We ran RPBE ΔSCF on r²SCAN+rVV10 geometries on a surface Cu atom (bonded to 9 Cu, and to O of the adsorbate; 0.1 Å above the adsorbate-free surface's top heavy atom) beside intact adsorbed Si(OEt)4 on bare (111)-oriented copper surface (θ = 0.67 nm⁻²) (remark: its lab check passed, but had no case like this) and found that its Cu 2p3/2 BE (vs. E$_{F}$, one-point calibration to experiment) is 932.50 eV and its Cu 2p3/2 binding energy shift relative to the substrate peak is -0.31 eV.
When a surface Cu atom (bonded to 2 O; 0.9 Å below the adsorbate-free surface's top heavy atom; one of 2 alike) beside reacted trisilylamine (split into H8NSi3 (on Cu and O) and H (on Cu)) on clean Cu$_{2}$O(111) (θ = 0.81 nm⁻²) is calculated with PBEsol ΔSCF on r²SCAN+rVV10 geometries (remark: its lab check passed, but had no case like this; another termination may be more stable; the surface is metastable, as it has a lower form; its calibration, in a metal, may not carry over; other products may be lower; less sure for a transition metal in a compound), the BE(Cu 2p3/2) relative to E$_{vac}$ of the surface prior to adsorption (single-line experimental calibration) is 937.61 eV.